HISS run on monoclinic ZrO2 in P2_1/c, #14, Pt_Zr, net magnetization 2 μB (q = +2), 1 μB (q = +1) (remark: the same atoms are lower as another defect; the host also self-traps holes; such barriers missed their lab check, and real ones can be far lower) finished: classical capture barrier from the configuration-coordinate curves (hole capture at charge +1) = 0.03 eV, Marcus capture barrier (hole capture at charge +1) = 0.03 eV
r²SCAN run on F-43m SiGe containing 3.7×10²⁰ cm⁻³ of O_Ge defects (1.56% of Ge sites), ordered alloy, periodic array of neutral dopants, at the undoped r2SCAN lattice, site symmetry mm2, no spin-orbit coupling (remark: not checked against measurements; one dopant per cell can't show mixed charge states) finished: number of free carriers per dopant in the host's bands = 0.00